crystal	space group	system	method	remark	result
HgPb₂S₂Cl₂	C2/m	biaxial ε∥ = +3%, (001) plane	SevenNet-l3i5 (machine-learned potential)	-	energy relative to the unstrained cell 6.590 meV/atom; mean in-plane stress, positive in tension 1.019 GPa
Ga₂AgSc₂	P4/mbm	-	HISS	-	bulk modulus 89 GPa
GaAsO₄	P2₁/c	-	TASK	-	hole mass (harmonic mean over directions) 1.379 m_e
Mn13Co2	C2/m	-	r2SCAN	doubtful	calculated band gap 0.00 eV
RuO₄	C2/c	-	SCAN	-	mean electron effective mass 2.49 electron masses
Ni₅CrC₂N₂	Cm	under 6 GPa	PBEsol	-	volume 8.3 Å³ per atom
AuRb₂Cs₂Br₂Cl	P2/m	-	vdW-DF3-opt2	-	formation energy -1.60 eV per atom
CsHI₂	I4/mcm	uniaxially strained by -1% along [100]	SevenNet-0 (machine-learned potential)	-	volume 45.9 Å³ per atom
MoHfCN	P3m1	-	PET-OMat-S (machine-learned potential)	-	volume 11.4 Å³ per atom
Zn₂SiSe₄	I4̄2d	-	vdW-DF-cx	-	volume 22.9 Å³ per atom
Co₃CuHf₂	P6₃/mmc	-	r2SCAN	-	density 11.88 g/cm³; mean distance to the nearest neighbour 2.546 Å; lattice constant a 4.843 Å; lattice constant c 8.218 Å; mean distance from the Cu site to its 6 nearest neighbours 2.503 Å
TaNb₂SiGe₅	C2	-	r2SCAN	-	volume 15.8 Å³ per atom
NiPt₂Co₃	P3m1	in the Ru₃Pt₂Ni lattice	optB86b-vdW	-	net magnetic moment 1.10 μB per atom
Cd₄SeTeS₂	Amm2	-	r2SCAN	-	volume 28.6 Å³ per atom
Ni₄Y₂MgSi₃	P4̄m2	+1.5% (110) biaxial strain, out-of-plane dimension fixed	HSE12	-	calculated band gap 0.00 eV
Fe4CoCu3B4	Amm2	-	PET-OMat-S (machine-learned potential)	-	shear modulus (Hill average) 94.32 GPa; Young's modulus (Hill average) 244.2 GPa; Poisson's ratio (Hill average) 0.294; longitudinal speed of sound in a polycrystal 6.445 km/s; transverse speed of sound in a polycrystal 3.478 km/s; elastic Debye temperature 552.4 K
YOBr	R3̄m	-	MS-B86bl	-	mean electron effective mass 1.21 electron masses
Ni₃Co₂	C2/m	-	PBEsol+SOC	-	density of states within about 0.2 eV of the Fermi level 1.162 states/eV per atom; largest spin moment on one atom 1.657 μB; largest orbital moment on one atom, in size 0.070 μB
Al₆N₃P₂As	Pmm2	-	PBEsol	-	volume 12.4 Å³ per atom
LuMg₂SbO₆	R3	in the Mg₂ScSbO₆ lattice	DD-PBE0	-	calculated band gap 6.34 eV
BeMg2Te3	Cmc21	-	PBEsol	-	static dielectric constant 8.6
CIn₄Cl₆O	R3m	under 1 GPa	GW (G0W0@HSE06)	-	calculated smallest direct gap 3.716 eV
NbTa₂Hf₃N₆	P3m1	-	PBEsol	-	density of states within about 0.4 eV of the Fermi level 0.286 states/eV per atom
NiMgN	P4/mmm	-	PBEsol+DMFT	-	largest lasting moment of a d shell in the paramagnet 0.234 μB; largest instantaneous moment of a d shell 1.038 μB; mass enhancement of the quasiparticles 1.672
MgPbSnTe3	P3m1	-1.5% uniaxial strain along [0001]	PET-OMat-S (machine-learned potential)	-	energy relative to the unstrained cell 0.970 meV/atom; uniaxial stress, positive in tension -0.645 GPa
scheelite-type NaO₄I	I4₁/a	biaxial ε∥ = +1%, (001) plane	LDA	-	energy relative to the unstrained cell 0.750 meV/atom; mean in-plane stress, positive in tension 0.891 GPa
ordered Mg₀.₇₅Zn₀.₂₅O	Pmmm	-	PET-OMat-S+D3(BJ) (machine-learned potential)	-	volume 9.5 Å³ per atom
Ca4NiCu3	Pmm2	-	PBEsol	-	density of states within about 0.2 eV of the Fermi level 0.459 states/eV per atom
CoGe₄	P3₁21	-	BEEF-vdW	-	formation energy 0.02 eV per atom
Mg₂Pb₂SSe₃	P4mm	under 4.5 GPa	M06-HF	-	calculated band gap 5.86 eV
RhEuGe₃	I4mm	-	PBEsol	-	net magnetic moment 1.34 μB per atom
NiFe₃S₆	R3̄	-	LDA	-	net magnetic moment 0.17 μB per atom